First-principles data

Calculations on isolated Ni adatom on an unsupported 1T-HfSe₂ monolayer with rev-vdW-DF2 yield a stable charge state at midgap Fermi level of 0.00 e.
With r2SCAN+rVV10, we obtain for TiI₄ on a (2×2)-O overlayer at fcc hollows on Ir(111), θ_O = 1/4 ML (not dissociated, surface concentration 0.98E14 cm-2) (remark: not checked against measurements; at best metastable, as a reacted form is lower in r2SCAN+rVV10; a bond of the surface opens) an E_ad (negative values indicate attraction to the surface) of -4.35 eV.
Calculations on P substituting for Ni at the coincidence interface of NiAl(110) with Ta-terminated WC-type TaN(0001) (one solute atom per 1.51 nm², matched at 13:20 surface cells, rotated by 16.1°, TaN strained by 1.5% and -0.6%) with r2SCAN (remark: not checked against measurements; an idealized interface, with no sites tried inside the TaN; the host has moments that may be an artifact; the conductor would break within itself first) yield an energy of segregation to the TaN free surface created by fracture, from a substitutional site in bulk NiAl (negative if exothermic) of -3.83 eV.
Calculations on CH₃C* → CH₃* + C* on Mo(110) with rev-vdW-DF2 (remark: this method missed its lab check) yield a reaction barrier measured from the adsorbed reactant of 1.43 eV.
With ωB97M(2)//PBE0-D3(BJ), we obtain for the gas-phase reaction BiMe2(OSiMe3) → BiMe2 + OSiMe3 (remark: not checked against measurements) a bond dissociation enthalpy, ΔH_298 of 330.8 kJ/mol.
With RPBE//r2SCAN+rVV10, we obtain for an inhibitor layer of aniline (bound by aniline → C6H6N* + ½ H2) on Ru(0001), with a quarter layer of O in hcp hollows (2×2) (1.76 nm² cell) (remark: r2SCAN+rVV10 missed its lab check on layers' densities and losses) a reaction energy per molecule for raising the grafting density from 3.4 to 4 nm⁻² of 1.17 eV and a reaction energy per molecule for raising the grafting density from 4 to 4.5 nm⁻² of 3.94 eV.
Calculations on an O atom (bonded to 2 In and 2 Ga; to 3 In and 1 Ga without the defect; 2.94 Å from the defect) at interstitial H (charge -1; as a hydroxyl; nearest metals Zn at 2.2 Å, In at 2.4 Å, In at 2.6 Å, In at 2.7 Å and Ga at 3.0 Å) in a-InGaZnO (In:Ga:Zn = 3:1:2) with HSE06 on r2SCAN geometries (remark: such values missed their lab check; a learned potential made the glass; metals trap two of the electrons, and in HSE06 such forms are almost never as stable as charge +1) yield a NQCC C_Q for ¹⁷O of 4.70 MHz.
With rev-vdW-DF2//r2SCAN+rVV10, we obtain for the reaction Hf* + 4 F* + 3 HCOOH(g) → Hf vacancy + HfF(HCOO)3(g) + 3 HF(g) at a top Hf atom (originally bonded to 5 F and 1 O) on amorphous HfO2 with 6.7 F per nm² (1.19 nm² cell) (remark: r2SCAN+rVV10 missed its lab check on which materials etch; one patch of a glass that a learned potential made; the surface is metastable, as it has a lower form) an overall reaction energy, normalised to the number of atoms removed of 4.03 eV.
With B3LYP-D4/C-PCM, we obtain for the Ga(OH)₂(H₂O)-AsH₂ cluster model of GaAs at the second transition state of Ga–As bond hydrolysis by liquid water (2 further explicit waters, in pure water, hydrolysis; at this point: Ga-As breaks) a d(Ga–As) for the bond to the leaving group of 3.116 angstrom and an imaginary-mode frequency ν_i (magnitude) of 31 cm⁻¹.
Calculations on a C atom (in C5H13AlO; bonded to 3 H and C; one of 2 alike) of reacted AlMe2(OiPr) (inserted into a surface Si-Si bond) on hydrogen-passivated Si(100)-2×1 surface with a single H on every dimer atom (adsorbate coverage of 0.85 per nm²) with HSE06 ΔSCF on r2SCAN+rVV10 geometries (remark: its lab check passed, but had no case like this; other products may be lower) yield a BE(C 1s) relative to E_vac of the surface prior to adsorption (single-line experimental calibration) of 289.91 eV.
Calculations on an isolated pair of neutral Ne and Si atoms (lowest electronic state found) with scalar-relativistic r2SCAN yield a HOMO energy at 0.35 Å of -7.47 eV, a HOMO energy at 0.4 Å of -6.87 eV, a HOMO energy at 0.45 Å of -6.37 eV, a HOMO energy at 0.5 Å of -5.97 eV, a HOMO energy at 0.6 Å of -5.02 eV and a HOMO energy at 0.7 Å of -4.42 eV.
Calculations on a surface Ti atom (bonded to 8 Si, and to S of the adsorbate; level with the adsorbate-free surface's top heavy atom) beside intact adsorbed thiophene on clean C54-TiSi₂(001) slab (adsorbate coverage of 0.64 per nm²) with r2SCAN+rVV10 (remark: the thin slab distorts; the surface is metastable, as it has a lower form) yield a smallest bonded Ti–Si distance of 2.58 angstrom, a longest Ti–Si bond length of 3.00 angstrom and a distance from surface Ti to the bonded S atom of the adsorbate of 2.65 angstrom.
With RPBE ΔSCF on r2SCAN+rVV10 geometries, we obtain for a C atom (in CH3In; bonded to 3 H and In) of reacted InMe3 (split into CH3In (on Ta) and 2 × CH3 (on Ta)) on distorted cubic TaN(100) without adsorbates (adsorbate coverage of 0.65 per nm²) (remark: not checked against measurements; the thin slab distorts; the surface is metastable, as it has a lower form; the slab is probably too thin, so it may be 0.4 eV off; other products may be lower; the hole is probably overscreened in this small cell; a charge-transfer final state, so the main line may lie higher) a C 1s core-level shift relative to C bonded to 3 H and In in gas-phase InMe3, with the work function of the adsorbate-free surface added of -1.62 eV.
Calculations on wurtzite Al0.75Sc0.25N with Hf on 2.08% of the cation sites and C on 2.08% of the anion sites (stress-free, one quasi-random Al35Sc12HfCN47 cell, single domain) with r2SCAN (remark: not checked against measurements) yield an e33 of 2.34 C m⁻², an e31 of -0.71 C m⁻², an e15 of -0.24 C m⁻² and an effective piezoelectric stress coefficient e31,f of a clamped film of -1.96 C m⁻².
Calculations on the reaction (MeCp)* → cyclo[C(CH2)CHCHCHCH]* + H* on Rh(111) with optB88-vdW//rev-vdW-DF2 (remark: not checked against measurements) yield a Δ_rE for separately adsorbed species of -0.34 eV.
With LDA, we obtain for Ca-doped polar orthorhombic HfO₂ (Pca2₁) with Ca on 6.25% of cation sites and charge-compensating vacancies on 3.12% of O sites ((001) film, +2% biaxial strain, Hf₃₀Ca₂O₆₂ SQS cell, single domain, axis 1 = long axis, axis 3 ∥ P (fluorite reference)) (remark: not checked against measurements) an elastic constant C11 of 308 GPa, an elastic constant C22 of 359 GPa, an elastic constant C33 of 348 GPa, an elastic constant C23 of 114 GPa, an elastic constant C13 of 100 GPa and an elastic constant C12 of 105 GPa.